We ran LAK on r²SCAN geometries on an O atom (bonded to 3 In and 1 Ga; 3.84 Å from the defect) at an O vacancy (charge +2; the missing O was bonded to 3 In and 1 Ga; nearest metals In at 2.2 Å, Ga at 2.3 Å, In at 2.5 Å, In at 2.6 Å and Ga at 3.8 Å) in a-InGaO (In:Ga = 1:1) (remark: such values missed their lab check; a learned potential made the glass) and found that its ¹⁷O NMR quadrupolar coupling parameter C_Q is 3.47 MHz.
When Sc(CH3CH(CH2)CH3)Cp2 adsorbed on Al/Sc-terminated Al3Sc(111) is calculated with rev-vdW-DF2 (remark: a pose with a barely broken bond is lower; some starts fell apart, so it may be short-lived), the shortest Sc-Al distance (adsorbate Sc, surface Al) is 3.24 angstrom, the minimum Sc-Sc bond length between adsorbate and surface is 3.70 angstrom, the shortest C-Al distance (adsorbate C, surface Al) is 2.10 angstrom, the shortest H-Sc distance (adsorbate H, surface Sc) is 2.21 angstrom, the shortest C-Sc distance (adsorbate C, surface Sc) is 2.82 angstrom and the max. Sc-C bond length (adsorbate) is 2.78 angstrom.